Crystal  System  Functional  Remark  Average high-frequency dielectric constant ε∞
polar Pca2₁ ZrO2 with cation-site fractions of 3.12% Si and 3.12% Sn  fully relaxed Zr30SiSnO64 supercell, one special quasi-random structure  DFT-PBEsol  not checked against measurements  5.44
Si-substituted Hf0.25Zr0.75O2 with the tetragonal P42/nmc structure and an Si cation fraction of 6.25%  fully relaxed Zr23Hf7Si2O64 supercell, one special quasi-random structure  DFT-r2SCAN  not checked against measurements; the tetragonal cell is distorted, and is tetragonal only on average  4.86